| crystal | system | theory | mean Bader net atomic charge on zirconium [e] | mean Bader net atomic charge on oxygen [e] |
|---|---|---|---|---|
| tetragonal (P42/nmc) ZrO2 | clamped to the polar phase's (011) plane at 0% biaxial strain, in its own lowest orientation | r²SCAN+rVV10 | 2.70 | -1.35 |